Calculations on a neutral Al vacancy (VAl) in AlCo (C2/m, no. 12) (36 atoms/cell) with r2SCAN yield a mean density of states in a window of roughly ±0.4 eV centred on E<sub>F</sub> of 0.591 states/eV per atom, a spin polarization P close to the Fermi level of -31.08 %, a cell spin magnetic moment of 16.4 Bohr magnetons and a highest spin moment of any atom of 1.371 Bohr magnetons.

With HSE06, we obtain for the HfS<sub>6</sub>Zr<sub>2</sub> (11-20) surface (P-3m1, no. 164) (9.4 Å thick layer) a theoretical bandgap of 1.1 eV.